Simulation summary

MoN (Pnma, #62), vacancy-assisted Ga migration, substituting for Mo, with an Mo vacancy partner, cell setting b < c < a; r2SCAN (remark: not checked against measurements; the perfect host can distort, which makes this less sure; a structure wasn't relaxed in its final electronic state; activation energies built on it missed their lab check); migration barrier within the (100) plane: 3.08 eV; upper bound on the migration barrier for three-dimensional diffusion: 3.49 eV; highest transition-state energy among the impurity hops, referenced to the ground-state impurity–vacancy complex: 1.06 eV
HfZrO4 (Pc, #7), Ta incorporated on the Hf sublattice, total magnetic moment 2 μB for q = -1 and 1 μB for q = -2; DD-r2SCAN (remark: one charge is never the lowest (negative U); from an extrapolated curve; such barriers missed their lab check, and real ones can be far lower); Eb,n (classical, CC diagram, q = -1 before capture): 0.33 eV; Marcus electron-capture barrier, q = -1: 0.17 eV
ZrO2 (Pca21, #29), Fe in an interstitial position; HSE06 (remark: a lower state may be missing; less sure for a partly filled d or f shell; a charge may not be stable; the host's gap may be too narrow; this method missed its lab check); ε(+1/0) − Ev: 4.40 eV; donor ionization energy (+1/0): 1.13 eV; acceptor ionization energy (0/−1): 4.60 eV; Ec − ε(0/−1): 0.93 eV
α-Al2O3 (R-3c), Cl on O's site next to Y on Al's site, in its lowest form at each charge; HSE06 (remark: not checked against measurements); formation enthalpy change ΔHf of the defect (q = +1, EF = E_VBM) at -1.5% hydrostatic volumetric strain: 558 meV; formation enthalpy change ΔHf of the defect (q = +1, EF = E_VBM) at +1.5% hydrostatic volumetric strain: -546 meV; E_form(ε_biax = -2%) − E_form(ε_biax = 0), (001) plane, q = +1, EF = EV: 1521 meV; E_form(ε_biax = +2%) − E_form(ε_biax = 0), (001) plane, q = +1, EF = EV: -1229 meV; strain-induced shift in formation energy for the lowest-energy defect orientation, uniaxial stress along [100], -1% strain, q = +1, EF = E_VBM: 237 meV; strain-induced shift in formation energy for the lowest-energy defect orientation, uniaxial stress along [100], +1% strain, q = +1, EF = E_VBM: -244 meV
MgZnSe2 (P-4m2, #115), B incorporated on the Mg sublattice, atomically ordered alloy; r2SCAN+rVV10; net atomic charge of B from Bader analysis, defect charge state +1: 0.83 e; net atomic charge of B from Bader analysis, defect charge state -1: 0.07 e
GaN, Ca–In defect pair (Ca(Ga)–In(Ga)), charge +1, spin 1, about Cs symmetry, nucleus: Ga with 4 N at 1.93 to 1.95 Å, 4.67 Å from the atom with the most spin, mean of 2 alike; DD-PBE0 on HSE06 geometries (remark: the isotropic part lacks core polarization); gallium-69 contact hyperfine constant: -6.88 MHz; Ga-69 dipolar hyperfine constant A_dip (A∥ = A_iso + 2A_dip): 1.66 MHz
polar orthorhombic (Pca21) HfO2 with Si on 3.12% of the cation sites and Sn on 3.12% of the cation sites, no applied stress, Hf30SiSnO64 quasirandom supercell (one configuration), homogeneous reversal via polar-spacer layer interchange; r2SCAN (remark: not checked against measurements); E_reversed − E_initial (dopants fixed in place): 1.7 meV per formula unit; half the switched polarization along c: 44.5 μC/cm²
gaseous AuH, name: gold monohydride; binary-encounter-Bethe (BEB) theory on G0W0 levels//ωB97X-D3(BJ) (remark: not checked against measurements); maximum of the total ionization cross section σ_ion(E) for electron collisions: 7.24 Å²; electron energy at the peak of the ionisation cross section: 74 eV
methyl-terminated OSG (SiCOH) with Me/Si ≈ 0.33 (Si30C10O55H30 cell), reaction Si-CH3 + H2S → Si-SH + CH4 of one molecule with one Si-CH3 bond, one bond selected for low E_product, r = 1.84 Å, θ(Si–C–X) = 110°/111°/112°, nearest neighbors of attacked Si: 3 O and 1 C, of leaving C: 3 H and 1 Si; rev-vdW-DF2 on r2SCAN+rVV10 geometries (remark: not checked against measurements; the glass is a bond-switching model); pre-reaction complex (PRC) formation energy from the free gas molecule and the empty glass host: -0.47 eV
InAl3As4 (P-43m, #215), Sn incorporated on the Al sublattice, atomically ordered alloy; HSE06; r_min(Sn–As), charge state q = +1: 2.60 Å; Sn displacement from the ideal lattice site, charge state +1: 0.00 Å; r_min(Sn–As), charge state q = 0: 2.68 Å; Sn displacement from the ideal lattice site, charge state 0: 0.05 Å; r_min(Sn–As), charge state q = -1: 2.63 Å; Sn displacement from the ideal lattice site, charge state -1: 1.30 Å
amorphous InGaZnO_x (In/Ga/Zn molar ratio 1/1/2), O atom (bonded to 3 In and 1 Zn at 1.96 to 2.25 Å), pristine, quenched model 8; r2SCAN with semicore states (remark: such values missed their lab check; a learned potential made the glass; the sign means little, as η is near 1); nuclear quadrupole coupling constant C_Q of ¹⁷O: -1.39 MHz
Ce(C7H4O3)(H2O)6⁺ (aq), square antiprismatic, doublet, ligand bound by 1 carboxyl O and 1 phenolic O; ligand, in any protonation state: salicylate; ωB97M-V/SMD//B3LYP-D4 with 12 explicit outer waters; intrinsic atomic orbital charge summed over the explicit outer waters: 0.36 e
oxygen interstitial (O_i) in the vicinity of the monolayer MoS2/a-SiO2 interface, 0.2 Å into the monolayer MoS2 from interface 1, bonded to 1 S at charge 0, bonded to 1 S at charge -2; HSE06+D3(BJ) (remark: one site in one model; includes a wider rearrangement of the stack; not converged with the cell's size; a charge may be bound only by the small cell; this method missed its lab check); Hubbard U of the defect level, U_eff, with q = -1 as the middle charge state: 0.18 eV
transition state of the gas-phase ligand exchange InF3 + Si(CH3)3(N(CH3)2) → In(N(CH3)2)F2 + SiF(CH3)3, S = 0 pathway; ωB97X-D3(BJ); modulus of the imaginary frequency ω‡: 102 cm^-1; Σq_Hirshfeld (atoms of reactant 1): -0.12 e
bare Pd(111), C atom (bonded to 3 H and C) of intact adsorbed EtOH, coverage 0.95 per nm²; r2SCAN ΔSCF on r2SCAN+rVV10 geometries (remark: not checked against measurements); core-level C 1s binding-energy shift (relative to C bonded to 3 H and C in gaseous EtOH, after adding the adsorbate-free surface's work function): -1.19 eV; initial-state part of the C 1s shift (relative to C bonded to 3 H and C in gaseous EtOH, after adding the adsorbate-free surface's work function): 1.13 eV; final-state (screening) part of the C 1s shift (relative to C bonded to 3 H and C in gaseous EtOH, after adding the adsorbate-free surface's work function): -2.32 eV
gaseous TaOCl3, name: trichlorooxotantalum; binary-encounter-Bethe (BEB) theory on G0W0 levels//ωB97X-D3(BJ) (remark: not checked against measurements); total ionization cross section at an incident electron energy of 15 eV: 1.40 Å²; total ionization cross section at an incident electron energy of 20 eV: 5.14 Å²; total ionization cross section at an incident electron energy of 30 eV: 10.1 Å²; total ionization cross section at an incident electron energy of 50 eV: 14.1 Å²; total ionization cross section at an incident electron energy of 70 eV: 15.1 Å²; total ionization cross section at an incident electron energy of 100 eV: 14.7 Å²
amorphous In-Ga-Zn oxide (In:Ga:Zn = 2:3:1), In atom (bonded to 6 O; 3.62 Å from the defect) at interstitial H (charge -1; as H on metal; nearest metals Ga at 1.7 Å, Zn at 1.7 Å, Ga at 2.5 Å, In at 3.5 Å and In at 3.6 Å); r2SCAN (remark: such values missed their lab check, which had only other elements; a learned potential made the glass; usually not the lowest form at this charge; includes a lasting rearrangement of the glass; the sign means little, as η is near 1); ¹¹⁵In quadrupolar coupling constant C_Q: 186 MHz; asymmetry ηQ of the quadrupole coupling tensor: 1
the reaction Mo(C6H6)2* → Mo(cyclo[CCHCHCHCHCH])(C6H6)* + H* on Si-terminated tetragonal MoSi2(112) precovered with 4.8 I per nm², 1.65 nm² cell; optB88-vdW//rev-vdW-DF2 (remark: the same calculation in rev-vdW-DF2 missed its lab check on clean surfaces' barriers; the surface itself rearranges; the layer rearranges into a higher form than its reference, and a lower one may exist; any barrier to entering the layer is left out; only an estimate, as no saddle converged); apparent activation energy relative to the gas-phase reactant: -0.01 eV
Cl dopant at the O site of amorphous In-Zn-O with cation ratio In:Zn = 1:2, averaged across sites; HSE06 (remark: a learned potential made the glass; not checked against measurements; the sites that gave a value needn't be typical; some of the neutral vacancies are shallow in r2SCAN, and may ionise in a larger cell); Fermi level, counted upwards from the conduction band minimum, at which the ion takes two electrons and parts into a neutral O vacancy and a distant ion (charge +1): 0.54 eV
low-density a-InGaZnO4 (ρ = 4.75 g/cm³), O atom (bonded to 2 Ga and 1 Zn; 2.76 Å from the defect) at an O vacancy holding one H (charge -1; as H on metal; the missing O was bonded to 2 In, 1 Ga and 1 Zn; nearest metals In at 1.7 Å, Ga at 2.0 Å, In at 2.4 Å, Zn at 2.7 Å and Zn at 3.4 Å); HSE06 on r2SCAN geometries (remark: such values missed their lab check; a learned potential made the glass; it may ionize in a larger cell; metals trap two of the electrons, and in HSE06 such forms are almost never as stable as charge +1); nuclear quadrupole coupling constant C_Q of ¹⁷O: 5.28 MHz
indium gallium oxide (amorphous, 1 In per 1 Ga), O atom (bonded to 1 In and 2 Ga at 1.87 to 2.25 Å), pristine, quenched model 6; r2SCAN with semicore states (remark: such values missed their lab check; a learned potential made the glass; the sign means little, as η is near 1); nuclear quadrupole coupling constant C_Q of ¹⁷O: 3.39 MHz
a shorted capacitor of polar (Pca21) HfO2 (001) between W(110) electrodes, 8 cation planes thick, bcc W strained to fit the film, abrupt single-domain model, polarization counted from cubic fluorite, with 1/2 O added for each outermost cation at its top interface, polarized away from the top interface; PBEsol with a finer k-mesh on r2SCAN+rVV10 geometries (remark: the same calculation in HSE06 missed its lab check); conduction-band offset from the electrode Fermi level (P away from the interface): 1.70 eV; electron Schottky barrier height with polarization pointing toward the interface: 2.04 eV; p-type Schottky barrier with polarisation pointing away from the interface: 2.70 eV; hole injection barrier at the electrode to which the polarization points: 2.35 eV
(110) CuCl surface, ligand transfer Cl* + Hhfac → hfac* + HCl, which hands hfac to a top Cu atom (originally bonded to 3 Cl), A = 1.60 nm² per surface cell; rev-vdW-DF2//r2SCAN+rVV10 (remark: not checked against measurements; the product has a lower form; the whole slab distorted, so it may not be the real surface); reaction energy from the separated reactants to the separated products: 1.09 eV
hexagonal La2O3, Si–Y defect pair (Si(La)–Y(La)), charge 0, spin 1/2, about Cs symmetry, nucleus: O with 1 Y at 2.19 Å and 3 La at 2.35 to 2.43 Å, 2.19 Å from the atom with the most spin, mean of 2 alike; HSE06 (remark: this charge is never the stable one); ¹⁷O isotropic hyperfine coupling constant: -4.43 MHz; ¹⁷O dipolar hyperfine coupling T (A∥ = a_iso + 2T): -4.73 MHz; eQV_zz/h at the ¹⁷O nucleus: 0.83 MHz; asymmetry of the EFG tensor: 0.55; net spin within the atom's Voronoi cell: 0.077 electrons; site-projected net spin of s character (PAW sphere): 0.001 electrons